Calculated properties

- hydroxylated α-cristobalite SiO$_{2}$(101) with 4.9 single silanols per nm², reaction O-SiMe3* + AlMe3 → O-AlMe2* + SiMe4 (inhibitor's displacement; following O-H* + SiMe3(NMe2) → O-SiMe3* + HNMe2; the grafted Si is bonded to one O of the surface), periodic surface cell, 1.63 nm²: HSE06-D3(BJ)//r²SCAN+rVV10 (remark: not checked against measurements) activation barrier (from the adsorbed state) 2.30 eV, transition-state energy (relative to the separated reactants) 1.07 eV, reverse barrier (from the adsorbed products) 2.43 eV
- otherwise hydrogen-terminated Si(110) surface, reaction SiCl4(g) → SiCl3* + Cl* (dissociative adsorption) at two bonded surface atoms (bare Si and bare Si), periodic surface cell, 1.25 nm²: HSE06-D3(BJ)//r²SCAN+rVV10 with a ωB97M-V cluster correction (remark: r2SCAN+rVV10 missed its lab check on barriers) activation barrier (from the adsorbed state) 0.42 eV, transition-state energy (relative to the separated reactants) -0.06 eV, reverse barrier 2.30 eV, overall barrier (largest rise from any state to a later one) 0.42 eV